MnFe2Ni2 [R-3m, no. 166] by MEAM (force field) → V/N 11.6 Å3/atom
K2CdGeO4 [I-4, no. 82] by GGA-PBEsol → compression modulus 50 GPa